Computed values

We ran r²SCAN+D3(BJ) on Cu2HgS4Si in I-42m (remark: doubtful: it includes the strain energy of another functional's geometry) and found that its formation enthalpy is -0.55 eV atom⁻¹.
When Mg2NSc in R-3m is calculated with PET-OMat-S (machine-learned potential), the formation enthalpy is -0.32 eV atom⁻¹.
We ran PET-MAD-S 1.6 (machine-learned potential) on Rh4SnZn3 in I4/mmm and found that its formation enthalpy is -0.53 eV atom⁻¹.
When Cu3Lu3S5Se in P31m is calculated with SOGGA (remark: doubtful: it includes the strain energy of another functional's geometry), the formation enthalpy is -1.30 eV atom⁻¹.